First-principles data

## C5N4 (R3c), +6.75% shear strain between [1-100] and [11-20]
HSE06+D3 results
theoretical Eg: 7.51 eV

## PdS2O5 (C2/c), -1.2% biaxial strain in the (010) plane
LMBJ results
theoretical Eg: 1.61 eV

## In5GaN3As3 (P3m1), at 5 GPa
DFT-r2SCAN results
theoretical Eg: 0.00 eV

## HfTaSnSe₆ (P3m1, #156)
HSE06+D3(BJ) results
theoretical Eg: 0.00 eV